DFT results

Bi2PbSe4 (space group R-3m, #166)
functional: r2SCAN+rVV10
calculated VBM–CBM gap: 0.70 eV
measured: band gap = 0.32 eV

SrCaGaSi (space group Amm2)
functional: DFT (r2SCAN)
calculated VBM–CBM gap: 0.00 eV

CuKAsCl6 (space group C2, #5)
functional: r2SCAN+rVV10
calculated VBM–CBM gap: 1.05 eV

C5H9FN2O3 (space group P2_12_12_1, #19)
functional: hybrid DFT (HSE06)
calculated VBM–CBM gap: 6.31 eV

ZrGeTeSe3 (space group Cmc2_1, #36)
functional: hybrid DFT (HSE06)
calculated VBM–CBM gap: 0.94 eV

AgLiCl2 (space group P-4m2, #115)
functional: hybrid DFT (HSE06)
calculated VBM–CBM gap: 4.07 eV

Ir3MnLa2As4 (space group P-4m2, #115)
functional: DFT (r2SCAN)
calculated VBM–CBM gap: 0.00 eV

AgLaSi (space group P-6m2, #187)
functional: hybrid DFT (HSE06)
calculated VBM–CBM gap: 0.00 eV